Calculated properties

| Formula | Case | Functional | Remark | Result |
|---|---|---|---|---|
| OH- and NH-terminated β-Si3N4(0001) (6.0 OH/nm², 6.0 NH/nm²) | reaction O-H* + Ru(C6H6)(chd) → O-Ru(chd)(C6H6·H)* (Ru(C6H6)(chd) = (benzene)(1,3-cyclohexadiene)ruthenium), surface cell area 1.50 nm² | r2SCAN+rVV10 | the slab has a lower form | r(H–C) for the bond formed, product structure 1.08 Å; r(Ru–O) for the bond formed, product structure 2.32 Å |
| monoclinic ZrO2(-111), hydroxylated (4.5 bridging OH per nm²) | reaction O-H* + Ru(cymene)(chd) → O-Ru(cymene)(chd·H)* (Ru(cymene)(chd) = (1,3-cyclohexadiene)(p-cymene)ruthenium), surface cell area 1.33 nm² | r2SCAN+rVV10 | - | r(H–C) for the bond formed, product structure 1.09 Å; r(Ru–O) for the bond formed, product structure 2.27 Å |
| a-WO3 with 4.1 OH/nm² (W native oxide model) | reaction O-H* + Ru(chd)(CO)3 → O-Ru(CO)3(chd·H)* (Ru(chd)(CO)3 = tricarbonyl(1,3-cyclohexadiene)ruthenium), surface cell area 1.46 nm² | r2SCAN+rVV10 | one patch of a glass that a learned potential made | r(H–C) for the bond formed, product structure 1.09 Å; r(Ru–O) for the bond formed, product structure 2.10 Å |
| amorphous Si2N2O functionalized with NH2 at 1.7/nm², OH at 3.4/nm² and NH at 3.4/nm² | reaction N-H* + Ru(PhEt)(Et-chd) → N-Ru(PhEt)(Et-chd·H)* (Ru(PhEt)(Et-chd) = (1-ethyl-1,4-cyclohexadiene)(ethylbenzene)ruthenium), surface cell area 1.18 nm² | r2SCAN+rVV10 | its edge-sharing tetrahedra may be unusually reactive; one patch of a glass that a learned potential made; the slab has a lower form | r(H–C) for the bond formed, product structure 1.09 Å; r(Ru–N) for the bond formed, product structure 2.40 Å |